DFT results

W(CO)$_6$ on unpassivated, bare Cu(111), coverage 1.14 × 10¹⁴ cm⁻², molecular state | r²SCAN+rVV10 (remark: at best metastable, as a reacted form is lower in r2SCAN+rVV10) | min. d(O–Cu), adsorbate O to surface Cu 2.38 Å | min. d(C–Cu), adsorbate C to surface Cu 1.97 Å | largest change in d(W–C) from the free to the adsorbed molecule 0.163 Å | largest change in d(C–O) from the free to the adsorbed molecule 0.040 Å